{"compound": "In-doped Σ9 (114)[1-10] symmetric tilt grain boundary in bcc Mo", "system": "replacing molybdenum 2.1 Å from the grain-boundary plane, one solute atom for every 0.84 nm²", "method": "DFT-r2SCAN", "remark": "this method missed its lab check", "segregation energy ΔE_seg from a bulk Mo substitutional site (negative if bound) [eV]": -0.44}